1. monoclinic ordered Ge0.5Sn0.5Te0.25S0.25Se0.5 (space group No. 8): r2SCAN meta-GGA (remark: doubtful: it includes the strain energy of another functional's geometry) mixing enthalpy with respect to Cm GeSnSSe and Cm GeSnTeSe 20.73 meV/atom